{"formula": "Nb2FeB2", "sg": "P4/mbm", "xc": "r2SCAN", "volume [Å³ per atom]": 11.4}
{"formula": "L11 NiCu", "sg": "R-3m", "xc": "r2SCAN", "enthalpy of formation [eV per atom]": 0.04}
{"formula": "Ti4Nb2ZnSb", "sg": "Pmmm", "xc": "r2SCAN+rVV10", "magnetic moment per atom [Bohr magnetons per atom]": 0.00}
{"formula": "Bi5CuMo4O20", "sg": "C2/c", "xc": "HSE06", "theoretical energy gap [eV]": 3.10}
{"formula": "Hf4TiC4N", "sg": "C2/m", "xc": "r2SCAN", "enthalpy of formation [eV per atom]": -1.25}
{"formula": "In8Ga3N11", "sg": "Cmc21", "xc": "r2SCAN", "bulk elastic modulus [GPa]": 153}
{"formula": "PbTcO3", "sg": "I4/mcm", "xc": "HSE06", "theoretical E_g^dir [eV]": 2.59}
{"formula": "Hf3MoO9", "sg": "P-1", "xc": "HSE06", "theoretical energy gap [eV]": 3.96}